hydroxylated MgO(111), with 13.1 bridging OH per nm², after replacing 6.6 OH per nm² by Br, 0.92 nm² cell by r2SCAN+rVV10 (remark: a rebuilt layer, which a real surface needn't reach; from a provisional projection) => mean ICOHP for Br-Mg pairs where the added Br binds to 1 Mg -1.80 eV, mean BO(Br–Mg) by ICOBI, added Br bonded to 1 Mg 0.30